Calculated properties

At the DFT-PBEsol level, the band of the O-H stretch of hydrogen-bonded OH bonded to Al and In (one mode per cell) at the reacting site after the step O-AlCl2* + H2O → O-AlCl(OH)* + HCl (earlier: AlCl3 monomer binds at O-H and loses Cl as HCl) on amorphous InGaZnO₄ surface carrying 6.9 × 10¹⁴ OH/cm² (1.2 nm² cell) (remark: not checked against measurements; one small patch, and a learned potential made the glass; the product may have lower forms; rough, from few k-points) shows an infrared intensity (per cell, summed over both in-plane directions) of 950 km/mol. At the r²SCAN+rVV10 level, the band of the Si-O stretch of OH bonded to Si (mixed with the bend of OH bonded to Si; motion of the slab's own bonds; 5 modes per cell) at the reacting site before the step O-H* + InMe3 → O-InMe2* + CH4 on α-cristobalite SiO2(101) with 4.9 single silanols per nm² (1.6 nm² cell) (remark: not checked against measurements) shows an infrared intensity (per cell, field normal to the surface) of 370 km/mol. At the r²SCAN+rVV10 level, the band of the Mo-Cl stretch of Cl bonded to Mo (one mode per cell) at the reacting site after the step MoO2Cl2 → MoOCl2* + O* on clean Al(111) (1.1 nm² cell) (remark: not checked against measurements; the product may have lower forms) shows an infrared intensity (per cell, field normal to the surface) of 7.0 km/mol. According to DFT-PBEsol, the band of the antisymmetric Hf-O stretch of O bonded to Hf and Si (mixed with the Si-O stretch of O bonded to Hf and Si; one mode per cell) at the reacting site after the step O-H* + O-HfCl3* → (O)2HfCl2* + HCl (earlier: HfCl4 binds at O-H and loses Cl as HCl) on Si(100)-2×1 saturated with one OH and one H per dimer (OH groups aligned on one side of the row) (1.2 nm² cell) (remark: not checked against measurements; the product may have lower forms; rough, from few k-points) has an infrared intensity (per cell, summed over both in-plane directions) of 100 km/mol. At the r²SCAN+rVV10 level, the band of the bend of CH bonded to two C and Ru (mixed with the C-C stretch of CH bonded to two C and Ru; twist of CH2 bonded to two C; the 2nd highest in wavenumber of 5 such; 4 modes per cell) at the reacting site after the step Ru(EtCp)2 → C14H17Ru* + H* (Ru(EtCp)2 dissociates at a C-H bond of an ethyl's CH3) on bare Ir(111) (1.0 nm² cell) (remark: not checked against measurements; the product may have lower forms) shows an infrared intensity (per cell, field normal to the surface) of 1.4 km/mol. According to rev-vdW-DF2, the band of the antisymmetric Mo-N stretch of N bonded to two C and two Mo (mixed with the skeletal bend at N bonded to two C and two Mo; one mode per cell) at the reacting site before the step NMe2* + H* → HNMe2 (earlier: HNMe2 dissociates at a bond to H) on clean Mo(110) (1.1 nm² cell) (remark: not checked against measurements) has an infrared intensity (per cell, field normal to the surface) of 0.0 km/mol. According to DFT-PBEsol, the band of the C-H stretch of CH3 bonded to N (the 3rd highest in wavenumber of 3 such; one mode per cell) at the reacting site after the step N-H* + Hf(NMe2)4 → N-Hf(NMe2)3* + HNMe2 on amorphous Si₃N₄ surface carrying 4.3 × 10¹⁴ NH₂/cm² and 4.3 × 10¹⁴ NH/cm² (1.2 nm² cell) (remark: not checked against measurements; one small patch, and a learned potential made the glass; the product may have lower forms; rough, from few k-points) has an infrared intensity (per cell, summed over both in-plane directions) of 47 km/mol. At the DFT-PBEsol level, the band of the O-H stretch of hydrogen-bonded OH bonded to Ga and Hf (one mode per cell) at the reacting site after the step O-H* + GaEt3 → O-GaEt2* + C2H6 on hydroxylated m-HfO₂(-111) (2.3 terminal OH and 2.3 μ-OH per nm²) (1.3 nm² cell) (remark: not checked against measurements; the product may have lower forms; rough, from few k-points) shows an infrared intensity (per cell, summed over both in-plane directions) of 120 km/mol.